First-principles data

| Formula | Symmetry | Case | Method | Result |
|---|---|---|---|---|
| Ru5CoNi2 | I4/mmm, no. 139 | 4 GPa | optB88-vdW | density of states N(E) averaged over approximately E_F ± 0.2 eV 1.194 states/eV per atom; near-E_F spin polarization -4.27 %; maximum site-projected spin moment 1.094 μ_B |
| Mg3CdZn2Te6 | Cm | - | r²SCAN | hole eff. mass (directional harmonic avg.) 0.419 mₑ |